one adsorbed Cl atom on an Ag(111) substrate; transition-state theory on PBEsol with r2SCAN+rVV10's prefactor (remark: the same calculation in r2SCAN+rVV10 missed its lab check on barriers); surface-diffusion hop rate per path, lowest-barrier direction, 25 °C 8.1e+10 s⁻¹
single Mo adatom on a pseudomorphic Nb monolayer on Mo(110); transition-state theory on r2SCAN+rVV10 (remark: not checked against measurements; the added element's arrangement is assumed); surface-diffusion hop rate per path, lowest-barrier direction, 25 °C 1.6e+07 s⁻¹; surface-diffusion hop rate per path, lowest-barrier direction, 100 °C 1.7e+08 s⁻¹; surface-diffusion hop rate per path, lowest-barrier direction, 250 °C 2.5e+09 s⁻¹; surface-diffusion hop rate per path, lowest-barrier direction, 400 °C 1.1e+10 s⁻¹
isolated Co adatom on TiN(111) with O adsorbed at full coverage on the would-be N sites of the next layer; transition-state theory on RPBE with r2SCAN+rVV10's prefactor (remark: the same calculation in r2SCAN+rVV10 missed its lab check on barriers; an idealized termination); surface-diffusion hop rate per path, lowest-barrier direction, 25 °C 4.7e+06 s⁻¹; surface-diffusion hop rate per path, lowest-barrier direction, 100 °C 7.2e+07 s⁻¹; surface-diffusion hop rate per path, lowest-barrier direction, 250 °C 1.6e+09 s⁻¹; surface-diffusion hop rate per path, lowest-barrier direction, 400 °C 9e+09 s⁻¹
one Mo atom adsorbed on two Ag monolayers grown pseudomorphically on Ru(0001); transition-state theory on PBEsol (remark: not checked against measurements; the adatom is metastable, as it's lower once it enters or rearranges the surface; the added element's arrangement is assumed; the prefactor is assumed, and may be tenfold off; only a scale, as the barrier is under 3 kT); surface-diffusion hop rate per path, lowest-barrier direction, 25 °C 1.6e+12 s⁻¹; surface-diffusion hop rate per path, lowest-barrier direction, 100 °C 2.6e+12 s⁻¹; surface-diffusion hop rate per path, lowest-barrier direction, 250 °C 5e+12 s⁻¹; surface-diffusion hop rate per path, lowest-barrier direction, 400 °C 7.7e+12 s⁻¹
single Ru adatom on Cu(100) with Ti in a quarter of its top layer; transition-state theory on PBEsol (remark: not checked against measurements; a lower route may have been missed; the adatom is metastable, as it's lower once it enters or rearranges the surface; the added element's arrangement is assumed); surface-diffusion hop rate per path, lowest-barrier direction, 25 °C 5.1e-08 s⁻¹; surface-diffusion hop rate per path, lowest-barrier direction, 100 °C 0.00060 s⁻¹; surface-diffusion hop rate per path, lowest-barrier direction, 250 °C 26 s⁻¹; surface-diffusion hop rate per path, lowest-barrier direction, 400 °C 9700 s⁻¹
single Ru adatom on 1 ML pseudomorphic Ti/Ta(110); transition-state theory on RPBE with PBEsol's prefactor (remark: not checked against measurements; the added element's arrangement is assumed); surface-diffusion hop rate per path, lowest-barrier direction, 25 °C 8.6e+06 s⁻¹; surface-diffusion hop rate per path, lowest-barrier direction, 100 °C 9.6e+07 s⁻¹; surface-diffusion hop rate per path, lowest-barrier direction, 250 °C 1.5e+09 s⁻¹; surface-diffusion hop rate per path, lowest-barrier direction, 400 °C 7e+09 s⁻¹
single Rh atom adsorbed on monolayer MoS₂; transition-state theory on HSE06//r2SCAN+rVV10 with r2SCAN+rVV10's prefactor (remark: the same calculation in r2SCAN+rVV10 missed its lab check on barriers); surface-diffusion hop rate per path, lowest-barrier direction, 25 °C 31 s⁻¹; surface-diffusion hop rate per path, lowest-barrier direction, 100 °C 5700 s⁻¹; surface-diffusion hop rate per path, lowest-barrier direction, 250 °C 2.1e+06 s⁻¹; surface-diffusion hop rate per path, lowest-barrier direction, 400 °C 5.7e+07 s⁻¹
single Co adatom on 4H-SiC(0001), with one H on each top Si atom; transition-state theory on HSE06//r2SCAN+rVV10 (remark: the same calculation in r2SCAN+rVV10 missed its lab check on barriers; the prefactor is assumed, and may be tenfold off); surface-diffusion hop rate per path, lowest-barrier direction, 25 °C 51 s⁻¹; surface-diffusion hop rate per path, lowest-barrier direction, 100 °C 11000 s⁻¹; surface-diffusion hop rate per path, lowest-barrier direction, 250 °C 5.2e+06 s⁻¹; surface-diffusion hop rate per path, lowest-barrier direction, 400 °C 1.7e+08 s⁻¹
individual Rh ad-atom on Rh(111) whose topmost layer has one in four atoms replaced by Pd; transition-state theory on r2SCAN+rVV10 with PBEsol's prefactor (remark: not checked against measurements; functionals disagree on its spin; the slab's magnetism may be an artefact; the added element's arrangement is assumed); surface-diffusion hop rate per path, lowest-barrier direction, 25 °C 5600 s⁻¹; surface-diffusion hop rate per path, lowest-barrier direction, 100 °C 300000 s⁻¹; surface-diffusion hop rate per path, lowest-barrier direction, 250 °C 2.9e+07 s⁻¹; surface-diffusion hop rate per path, lowest-barrier direction, 400 °C 3.6e+08 s⁻¹
individual Ir ad-atom on Ir(111) whose topmost layer has one in four atoms replaced by Mo; transition-state theory on PBEsol with r2SCAN+rVV10's prefactor (remark: not checked against measurements; the added element's arrangement is assumed); surface-diffusion hop rate per path, lowest-barrier direction, 25 °C 0.0066 s⁻¹; surface-diffusion hop rate per path, lowest-barrier direction, 100 °C 5.7 s⁻¹; surface-diffusion hop rate per path, lowest-barrier direction, 250 °C 13000 s⁻¹; surface-diffusion hop rate per path, lowest-barrier direction, 400 °C 900000 s⁻¹
single Mo adatom on 1 ML pseudomorphic Au/W(110); transition-state theory on RPBE with r2SCAN+rVV10's prefactor (remark: not checked against measurements; the added element's arrangement is assumed); surface-diffusion hop rate per path, lowest-barrier direction, 25 °C 2.2e+07 s⁻¹; surface-diffusion hop rate per path, lowest-barrier direction, 100 °C 2.2e+08 s⁻¹; surface-diffusion hop rate per path, lowest-barrier direction, 250 °C 3e+09 s⁻¹; surface-diffusion hop rate per path, lowest-barrier direction, 400 °C 1.3e+10 s⁻¹
one adsorbed Al atom on an Ti(0001) substrate; transition-state theory on r2SCAN+rVV10 with PBEsol's prefactor (remark: this method missed its lab check on barriers; only a scale, as the barrier is under 3 kT); surface-diffusion hop rate per path, lowest-barrier direction, 25 °C 1.6e+12 s⁻¹; surface-diffusion hop rate per path, lowest-barrier direction, 100 °C 1.9e+12 s⁻¹; surface-diffusion hop rate per path, lowest-barrier direction, 250 °C 2.4e+12 s⁻¹; surface-diffusion hop rate per path, lowest-barrier direction, 400 °C 2.8e+12 s⁻¹
one adsorbed F atom on an Co(0001) substrate; transition-state theory on r2SCAN+rVV10 with RPBE's prefactor (remark: this method missed its lab check on barriers); surface-diffusion hop rate per path, lowest-barrier direction, 25 °C 5e+07 s⁻¹; surface-diffusion hop rate per path, lowest-barrier direction, 100 °C 4.8e+08 s⁻¹; surface-diffusion hop rate per path, lowest-barrier direction, 250 °C 6.4e+09 s⁻¹; surface-diffusion hop rate per path, lowest-barrier direction, 400 °C 2.7e+10 s⁻¹